Calculated properties

DFT-HSE06 run on nitrogen dangling bond (two silicon neighbors) with added fluorine close to the interface between Si3N4 and (001) silicon, 4.4 Å into the a-Si3N4 from interface 1 (remark: one site in one model; the site was built around H, so may be tight; a lower structure may be missing; not checked against measurements) finished: F dissociation energy to an interstitial site 4.5 Å into a-Si3N4, EF at the Si VBM (positive if bound) = -0.32 eV, fluorine binding energy relative to the interstitial 4.5 Å inside amorphous Si3N4, with the Fermi level at the middle of the Si band gap (positive if bound) = -1.44 eV, binding energy of F relative to an interstitial F 4.5 Å into the amorphous Si3N4, EF at the conduction-band minimum of Si (positive = bound) = -2.57 eV